DFT results

NaLiO in No. 216 / PBEsol / static permittivity 8.8
SnSi2Ge3 in No. 156 / PET-OMAD-S (machine-learned potential) / lowest optical phonon at the zone centre (negative if imaginary) 43.64 cm⁻¹
Ge4I5Br3, sheet / HSE06 (remark: doubtful) / electron affinity 3.57 eV
CaBi2 in No. 63, (001) face, t_film = 9.1 Å / r²SCAN+rVV10 (remark: doubtful) / density of states within about 0.2 eV of the Fermi level 0.484 states/eV per atom
GeSiO4 in C2 / PBEsol / mean distance from Si to its 4 nearest neighbours 1.621 Å
Cd3SSeTe in No. 44 / PET-OMAD-S (machine-learned potential) / volume 28.8 Å³ per atom
Co3Al8 in No. 12, neutral Co vacancy (V_Co) (next to 11 Al and 1 Co), 33-atom simulation cell / PBE / density of states within about 0.4 eV of the Fermi level 0.445 states/eV per atom
Al3PAs2 in No. 156, (11-20) face, t_film = 6.0 Å / PBE+D3 (remark: doubtful: it includes the strain energy of another functional's geometry) / surface energy 1.03 J/m²